{"formula": "formation of MoH(C6H6)(NH2)(CO)2 from Mo(C6H6)(CO)2 and NH3 by gas-phase oxidative addition", "xc": "transition-state theory with Eckart tunneling on r2SCAN-D4//ωB97X-D3(BJ)", "remark": "the same calculation in ωB97M-V missed its lab check on rates; may be far slower at low pressure; the pair may be trapped as a complex", "log10 of the rate constant in cm³ molecule⁻¹ s⁻¹ (100 °C, high-pressure limit)": -15.6, "log10 of the rate constant in cm³ molecule⁻¹ s⁻¹ (200 °C, high-pressure limit)": -15.1, "log10 of the rate constant in cm³ molecule⁻¹ s⁻¹ (300 °C, high-pressure limit)": -14.7, "log10 of the rate constant in cm³ molecule⁻¹ s⁻¹ (400 °C, high-pressure limit)": -14.4}
{"formula": "polar orthorhombic (Pca21) HfO2 with In on 6.25% of the cation sites and compensating vacancies on 1.56% of the O sites", "case": "stress-free, one quasi-random Hf30In2O63 cell, uniform polarization reversal with oxygen crossing the cation planes, through Pbcm", "xc": "r2SCAN+rVV10", "remark": "this method missed its lab check; real films switch at far lower fields", "intrinsic coercive field from the path's steepest slope (forward) [MV/cm]": 20.3, "intrinsic coercive field from the path's steepest slope (backward) [MV/cm]": 18.2}
{"formula": "orthorhombic Hf0.5Zr0.5O2 MIM capacitor with (111)-oriented TiN electrodes, 5.6 added O atoms per nm² and one Zr replaced by Al", "case": "5.4 Å from the electrode's outer plane at interface 1, in the orthorhombic Hf0.5Zr0.5O2, at a site bonded to 7 O, 6.3×10¹³ per cm²", "xc": "HSE06", "remark": "one site in one model; run without spin", "charge state at the electrode's Fermi level [e]": -1, "number of Bader electrons that the electrode gains from the defect": -0.42, "length of the Al atom's shortest bond, to O [Å]": 1.84, "Bader charge of the Al atom [e]": 2.58}
{"formula": "amorphous SiBCN (hydrogen content 8 at.%, cell composition Si28B24N54C8H10)", "case": "one Ne atom, at one cell's bottleneck, in a ring of 6 Si, 3 B, 2 C and 7 N atoms, centred 1.53 Å from the nearest atom of the undisturbed glass, closest contact Ne to H 1.89 Å, at the transition state", "xc": "r2SCAN+rVV10", "remark": "the glass is a bond-switching model", "harmonic wavenumber of the guest with the glass held still (highest mode) [cm-1]": 280, "harmonic wavenumber of the guest with the glass held still (2nd highest mode) [cm-1]": 110}
{"formula": "symmetric Σ33 [1-10] (225) tilt GB of fcc-Cu", "xc": "r2SCAN", "remark": "not checked against measurements; the work of separation may be too high; may not be converged; may depend on the cell's size", "work of separation [J/m²]": 3.11}
{"formula": "OH-terminated amorphous SiO2 (4.1 OH nm⁻²)", "case": "tetrakis(tert-butoxo)hafnium adsorbed on a full inhibitor layer of trimethoxy(propyl)silane (bound by Si(nPr)(OMe)3 + H* → SiC5H13O2* + CH4O; 2.8 per nm²), less one molecule per cell,, 1.45 nm² cell, gas at 10 Pa", "xc": "transition-state theory on ωB97M-V//r2SCAN+rVV10", "remark": "not checked against measurements; crowded by its periodic images; one patch of a glass that a learned potential made; the slab has a lower form; with estimated vibrations", "log10 of the equilibrium fractional coverage by the intact molecule, ignoring reactions (250 °C)": -6.9}
{"formula": "gas-phase reaction SiBr3Cl → SiBr2Cl + Br", "xc": "a collision-limit estimate on ωB97M-V//PBE0-D3(BJ) with Lindemann falloff", "remark": "not checked against measurements", "log10 of an upper bound on the rate constant in s⁻¹ (300 °C, in 100 Pa of N2)": -17.1}
{"formula": "A15 Ta3Sb", "case": "r2SCAN structure", "xc": "r2SCAN + Boltzmann transport with a constant mean free path", "remark": "this method missed its lab check; the bands' parts of the mean Hall coefficient nearly cancel, so unequal scattering could change even its sign", "ordinary weak-field Hall coefficient at 295 K (negative if electron-like) [×10⁻¹⁰ m³/C]": 5.68}
{"formula": "P–La pair (neutral atoms, isolated)", "case": "lowest electronic state found, head-on collision, by centre-of-mass energy", "xc": "scalar-relativistic MP2", "remark": "not checked against measurements; less sure, as one determinant describes the pair poorly", "distance of closest approach (at 3 eV) [Å]": 1.774, "distance of closest approach (at 10 eV) [Å]": 1.623}
{"formula": "P63mc 4H-SiC with 0.781% substitution of Si by Al (3.8×10²⁰ cm⁻³)", "case": "periodic array of neutral dopants, site beside 4 C (hexagonal), at the undoped r2SCAN lattice, site symmetry 3m, no spin-orbit coupling", "xc": "r2SCAN", "remark": "not checked against measurements; another form is close in energy, and other methods may prefer it", "Fermi level below the valence band edge (undoped host with as many holes in rigid bands) [eV]": 0.085, "density of states at the Fermi level (undoped host with as many holes in rigid bands) [per eV per cm³]": 6.7e+21}
{"formula": "the gas-phase dissociative electron attachment e⁻ + CoCp(CO)(PH3) → Co(CO)(PH3) + Cp⁻", "xc": "r2SCAN-D4//ωB97X-D3(BJ)", "remark": "not checked against measurements", "thermochemical threshold energy at 0 K [eV]": 1.94}
{"formula": "α-GeTe", "sg": "R3m", "case": "Sc on Ge's site", "xc": "HSE06", "remark": "a further charge may be stable; this method missed its lab check", "highest stable charge [e]": 1, "lowest stable charge [e]": 0.00}
{"formula": "amorphous InGaZnO4", "case": "In atom (neighbours O at 2.10, 2.11, 2.14 and 2.14 Å; nearest metal In at 2.93 Å; 1.91 Å from the defect) at an O vacancy (charge +1; the missing O was bonded to 2 In and 1 Zn; nearest metals In at 1.9 Å, In at 1.9 Å, Zn at 2.9 Å, Zn at 3.4 Å and Ga at 3.6 Å)", "xc": "r2SCAN", "remark": "not checked against measurements; a learned potential made the glass; this method's Ga and In couplings were 30 to 70% too small in two measured radicals; the isotropic part lacks core polarization; this form is never the stable one in HSE06", "isotropic ¹¹⁵In hyperfine coupling [MHz]": 1067, "principal ¹¹⁵In hyperfine value (smallest in size) [MHz]": 981, "principal ¹¹⁵In hyperfine value (middle in size) [MHz]": 983, "principal ¹¹⁵In hyperfine value (largest in size) [MHz]": 1236}
{"formula": "the reaction CH2OH* → CHOH* + H* on Rh(211)", "xc": "harmonic transition-state theory on optB88-vdW//rev-vdW-DF2", "remark": "the same calculation in rev-vdW-DF2 missed its lab check on barriers", "log10 of the forward rate constant in s⁻¹ (200 °C)": 11.0, "log10 of the forward rate constant in s⁻¹ (300 °C)": 11.4, "log10 of the forward rate constant in s⁻¹ (400 °C)": 11.7, "log10 of the backward rate constant in s⁻¹ (300 °C, per site at unit coverages)": 7.2}
{"formula": "gaseous Hf(O)H⁺", "case": "triplet, rearranged, cation of: hydridooxohafnium", "xc": "ωB97X-D3(BJ)", "Hf-O distance [Å]": 1.831, "Hf-H distance [Å]": 2.792, "H-Hf-O angle [degrees]": 0}
{"formula": "Nb(110) with 4.9 Cl/nm² on the terrace", "case": "etch step *NbCl3 + *Cl → NbCl4(g) (the Nb is an adatom, and takes Cl from the terrace), 1.23 nm² cell", "xc": "r2SCAN+rVV10", "remark": "the open-shell product is less sure", "zero-point correction to the reaction energy (to the separated products) [eV]": -0.03}
{"formula": "gas-phase ion-pair formation e⁻ + Ti(vinyl)(OMe)3 → Ti(OMe)3⁺ + C2H3⁻ + e⁻", "xc": "PBE0-D3(BJ)//ωB97X-D3(BJ)", "remark": "not checked against measurements", "thermochemical threshold energy at 0 K [eV]": 8.79}
{"formula": "gas-phase dissociative ionization e⁻ + Hf(NMe2)(OEt) → Hf(OEt)⁺ + NMe2 + 2 e⁻", "xc": "ωB97M-V//ωB97X-D3(BJ)", "remark": "not checked against measurements", "thermochemical threshold energy at 0 K [eV]": 9.83}
{"formula": "the aqueous conversion of [Nb(O2)3(H2O)]⁻ (roughly capped octahedral, singlet, ligand bound by 6 O) to [Nb(O2)3(H2O)2]⁻ (dodecahedral, singlet, ligand bound by 6 O)", "case": "balanced by liquid water; ligand, in any protonation state: peroxide", "xc": "LC-ωPBE-D3(BJ)/SMD//B3LYP-D4 with no outer waters", "remark": "not checked against measurements", "standard Gibbs energy change at 25 °C [kJ/mol]": 11.3}
{"formula": "polar orthorhombic (Pca21) ZrO2 with Ba on 6.25% of the cation sites and compensating vacancies on 3.12% of the O sites", "case": "stress-free, one quasi-random Zr30Ba2O62 cell, uniform polarization reversal with oxygen crossing the cation planes, through Pbcm", "xc": "PBEsol", "remark": "not checked against measurements", "switching barrier [meV per formula unit]": 114.6, "energy of the reversed state relative to the start, with the dopants left in place [meV per formula unit]": 0.1, "spontaneous polarization (half the charge switched along c) [μC/cm²]": 60.4}
{"formula": "gas-phase ligand exchange ZnCl2 + Zn(C2H5)2 → Zn(C2H5)Cl + Zn(C2H5)Cl", "xc": "PBE0-D3(BJ)//ωB97X-D3(BJ)", "remark": "not checked against measurements", "reaction enthalpy at 298 K [kJ/mol]": -38.2}
{"formula": "the gas-phase dissociation InMe(OSiMe3)⁺ → In(OSiMe3) + CH3⁺", "xc": "ωB97M-V//ωB97X-D3(BJ)", "remark": "not checked against measurements", "dissociation energy at 0 K [eV]": 3.92}
{"formula": "a-Si3N4 with 4.3 NH2/nm² and 4.3 NH/nm²", "case": "WCl5 adsorbed on a full inhibitor layer of acetic acid (bound by AcOH + NH2* → C2H3O2* + NH3; 4.3 per nm²), 1.16 nm² cell", "xc": "transition-state theory on r2SCAN+rVV10", "remark": "not checked against measurements; one patch of a glass that a learned potential made; the slab has a lower form; with estimated vibrations", "Arrhenius activation energy of molecular desorption (400 °C) [eV]": 0.95, "log10 of the prefactor of molecular desorption in s⁻¹ (400 °C)": 17.5, "log10 of the rate constant of molecular desorption in s⁻¹ (250 °C)": 8.3, "log10 of the rate constant of molecular desorption in s⁻¹ (400 °C)": 10.4, "log10 of the rate constant of molecular desorption in s⁻¹ (550 °C)": 11.7}
{"formula": "polar dissociation of an isolated Ti(NH2)4 molecule to Ti(NH2)3⁺ and NH2⁻ by electron impact", "xc": "r2SCAN-D4//ωB97X-D3(BJ)", "remark": "not checked against measurements", "thermochemical threshold energy at 0 K [eV]": 9.30}